compound & space group & case & theory & remark & result \\
\hline
zircon-type ZrSiO$_4$ & - & $\mathrm{Y_{Zr}}$–$\mathrm{Y_{Zr}}$, charge -1, spin 1/2, about Cs symmetry, nucleus: Zr with 8 O at 2.12 to 2.30 Å, 4.1 Å from the atom with the most spin & r2SCAN on HSE06 geometries & - & ⁹¹Zr quadrupole coupling constant C$_Q$ -22.6 MHz; Voronoi spin population of the atom -0.001 electrons \\
hydroxylated anatase TiO$_2$(001) surface (4.7 terminal OH/nm²) & - & O atom (bonded to H and P; donating an H bond to O; O-P 1.53 Å) of intact adsorbed BuPO3H2, coverage 0.78 per nm² & r2SCAN on r2SCAN+rVV10 geometries & the real surface's full reconstruction is left out & atoms-in-molecules (AIM) charge on O in the ground state -1.47 e; Bader charge on O in the core-hole state, including the charge of the hole -0.83 e; increase in the adsorbate's Bader electron population with the core hole (an overestimate of the charge transfer) 0.19 \\
FeF$_3$(01$\bar{1}$2) (5-fold-coordinated site) & - & reaction Fe* + 3 F* → Fe vacancy + FeF3(g) at a top Fe atom (originally bonded to 5 F), 1.33 nm² cell & rev-vdW-DF2//r2SCAN+rVV10 & not checked against measurements & etch product desorption energy 3.95 eV \\
wurtzite gallium mononitride & P6$_3$mc, no. 186 & $\mathrm{Be_{i}}$–$\mathrm{B_{Ga}}$, charge +2, atom: B with 3 N at 1.45 to 1.55 Å and 1 Be at 1.89 Å, part of the defect & PBEsol ΔSCF on r2SCAN geometries & such values missed their lab check, which had only other elements & B 1s core-level binding energy shift relative to substitutional B on the Ga site in charge state 0 0.82 eV \\